GGA-PBEsol run on trigonal ScInNAs (space group P3m1) (remark: doubtful: it includes the strain energy of another functional's geometry) finished: ΔH_f = -0.60 eV/atom
GGA-PBEsol run on Mn2ZrTiO6 (space group R3), +1% uniaxial strain along [1-100] finished: unit-cell parameter c = 14.11 Å, density = 5.101 g/cc, ⟨d_NN⟩ = 1.984 Å, shortest Mn–neighbor distance in the first coordination shell = 2.044 Å, maximum distance from Mn to its first-shell neighbors = 2.312 Å, average strain perpendicular to the loading direction = -0.358 %